Calculations on N substituting for O (6-fold site) in BaTiO3 (Cmm2) (under +2.4% of biaxial strain in the (110) plane, 1 in 18) with DFT (PBE) yield a substitution energy of 4.92 eV.

With DFT-LDA, we obtain for a Mn atom occupying an Ir lattice site in A15 IrV3 (1 of 8 replaced) a substitution energy of 1.15 eV.

Calculations on Br substituting for I in β-AgI (P63mc) (1 in 18) with DFT (PBEsol) yield a substitution energy of -0.03 eV.

With r2SCAN meta-GGA, we obtain for a Cl atom occupying a Se lattice site (next to 1 Mo and 2 Ta) in a sheet of MoTaSe4 (1 of 24 replaced) (remark: doubtful: it includes the strain energy of another functional's geometry) a substitution energy of -0.91 eV.

With SevenNet-l3i5 (machine-learned potential), we obtain for a S atom occupying a N lattice site (next to 1 Al and 3 In) in ordered In0.5Al0.5N (R3m) (1 of 14 replaced) a substitution energy of 0.65 eV.

Calculations on a Cl atom occupying a S lattice site (next to 3 Be and 1 Zn) in ZnBeS2 (P3m1) (-3% biaxial strain in the (0001) plane, 1/18 doping) with DFT (PBE) yield a substitution energy of 2.41 eV.

With PET-MAD-S 1.6 (machine-learned potential), we obtain for a Hf atom occupying a Nb lattice site in NbZr3C4 (R-3m) (1 of 4 replaced) a substitution energy of -0.91 eV.

Calculations on As substituting for Si in SiC (R-3m) (1 in 14) with WC (remark: doubtful: it includes the strain energy of another functional's geometry) yield a substitution energy of 1.91 eV.

With DFT (PBEsol), we obtain for a Sb atom occupying a Ge lattice site in ordered Ge0.25Si0.75 (R-3) (1 of 8 replaced) (remark: doubtful: it includes the strain energy of another functional's geometry) a substitution energy of 0.50 eV.

Calculations on a Cl atom occupying a S lattice site in 1T-HfS2 (1 of 18 replaced) with PBE+D3(BJ) yield a substitution energy of -0.13 eV.

Calculations on a P atom occupying a S lattice site (site 3 of 4) in ReMoS4 (P-1) (1 of 16 replaced) with PBE+D3(BJ) yield a substitution energy of 0.36 eV.

With DFT (PBE), we obtain for an As atom occupying a Ge lattice site (next to 4 Ge) in Ge2Si (Imma) (1 of 20 replaced) (remark: doubtful: it includes the strain energy of another functional's geometry) a substitution energy of 0.52 eV.

With PBE+D3(BJ), we obtain for a Se atom occupying a P lattice site (site 4 of 4) in Al3P2As (P3m1) (1 of 16 replaced) a substitution energy of 0.72 eV.

Calculations on Sn substituting for Ga (site 2 of 2) in Ga2AlP3 (P3m1) (1 in 8) with PBEsol+D3(BJ) (remark: doubtful: it includes the strain energy of another functional's geometry) yield a substitution energy of 1.54 eV.

Calculations on a Cl atom occupying a Te lattice site in maslovite (BiPtTe) (1 of 8 replaced) with SCAN (remark: doubtful: it includes the strain energy of another functional's geometry) yield a substitution energy of 0.40 eV.

With DFT (PBE), we obtain for a Zr atom occupying a Sc lattice site in cubic ScN (1 of 16 replaced) a substitution energy of -0.33 eV.

Calculations on a P atom occupying a Si lattice site (site 2 of 6) in ordered Sn0.2Ge0.2Si0.6 (R3m) (1 of 18 replaced) with DFT (PBEsol) (remark: doubtful: it relaxed to a cell whose proportions differ from the given one's by over 8%) yield a substitution energy of 0.38 eV.

Calculations on a Mo atom occupying a Nb lattice site in NbBiO4 (P2/c) (1 of 4 replaced) with DFT (PBE) yield a substitution energy of 3.04 eV.

Calculations on As substituting for Se in WMo3Se2Te6 (Imm2) (1 in 4) with PET-OMat-S (machine-learned potential) (remark: doubtful: it includes the strain energy of another functional's geometry) yield a substitution energy of 1.12 eV.

With DFT (PBEsol), we obtain for a Si atom occupying an As lattice site (site 2 of 5) in Ga2In4PAs5 (P3m1) (1 of 15 replaced) a substitution energy of 1.33 eV.

With PET-OMat-S (machine-learned potential), we obtain for a Sb atom occupying a Se lattice site (site 1 of 3) in CuLa3GeSe7 (P6_3) (1 of 14 replaced) a substitution energy of 2.36 eV.

Calculations on a Cd atom occupying a Zn lattice site (site 2 of 2) in ordered Mg0.25Zn0.75Te (Pmm2) (1 of 12 replaced) with DFT (PBEsol) yield a substitution energy of 0.08 eV.

Calculations on K substituting for Rb in RbCdScN2 (Pmm2) (1 in 6) with MACE-MPA-0 (machine-learned potential) yield a substitution energy of -0.06 eV.

With DFT-LDA, we obtain for Pb substituting for Al (site 2 of 4) in YGaAl4N6 (Cm) (1 in 8) (remark: doubtful: it includes the strain energy of another functional's geometry) a substitution energy of 5.32 eV.